Computed values

* SrFe(PO4)F2 (space group P21/c), temperature: 300, mass of: Sr, mass: 137.3: Boltzmann equation in r2SCAN+U, with Sr's mass set to 137.3 mean width of the phonons, as a share of their frequency, at 300 K by the Boltzmann equation in r2SCAN+U, with one element's mass changed 3.74 %, share of the lattice thermal conductivity that is tunnelling between modes at 300 K by the Boltzmann equation in r2SCAN+U, with one element's mass changed 37.15 %, share of the heat-carrying phonons' scattering that is by four-phonon collisions at 300 K by the Boltzmann equation in r2SCAN+U, with one element's mass changed 19.0 %, free path beyond which half of the heat is carried at 300 K by the Boltzmann equation in r2SCAN+U, with one element's mass changed 1.4 nm
* CaMg2Sb2 (space group P-3m1): PBEsol, with HSE06's band energies weighted hole mobility, the mobility times the density-of-states mass to the power 3/2 39 cm²/(V s), hole mobility in the basal plane, where the crystal is tetragonal, trigonal or hexagonal 150 cm²/(V s)
* Sc5NbN4 (space group C2/m): linear response in r2SCAN electron-phonon coupling λ 0.29
* Al2Si2O7 (space group C2/c): r2SCAN+rVV10 volume 10 Å³ per atom
* orthorhombic CaGe2O5: HSE06 calculated least direct gap 4.88 eV
* Ag2CdGeTe2Se2 (space group C2), (10-1) face: r2SCAN surface energy 0.3 J/m²
* GdBiO3 (space group R-3): r2SCAN bulk modulus 75 GPa
* Ca2CuSb2O8 (space group C2/m): r2SCAN+U calculated band gap 2.4 eV
* Y7In3N2 (space group Cmmm): r2SCAN (remark: without scattering by electrons; metallic, and in good metals electrons carry most of the heat; the lattice part leaves out scattering by electrons, so may be too high) lattice thermal conductivity along a at 300 K by the Boltzmann equation in r2SCAN 6.05 W/(m K), lattice thermal conductivity along b at 300 K by the Boltzmann equation in r2SCAN 2.31 W/(m K), lattice thermal conductivity along c at 300 K by the Boltzmann equation in r2SCAN 6.09 W/(m K), mean lattice thermal conductivity with one isotope of each element at 300 K by the Boltzmann equation in r2SCAN 4.83 W/(m K), lattice thermal conductivity in its best direction at 300 K by the Boltzmann equation in r2SCAN 6.09 W/(m K)
* HfZr2O (space group C2/c): r2SCAN+rVV10 bulk modulus 148 GPa
* L10 TiGa (space group P4/mmm): r2SCAN bulk modulus 128 GPa
* Zr6ON2 (space group Pnnm), (102) face: r2SCAN work function 2.9 eV
* rhombohedral Al4C3 (space group R-3m), (0001) face: r2SCAN+rVV10 surface energy 1.4 J/m²
* KGdMo2O8 (space group P-1): r2SCAN+U density 4.96 g/cm³, energy above competing phases -36 meV/atom
* CoPdSn4 (space group P4/mmm): r2SCAN volume 21 Å³ per atom
* BiSb3Se6 (space group R3m), (0001) face: r2SCAN+rVV10 surface energy 0.2 J/m²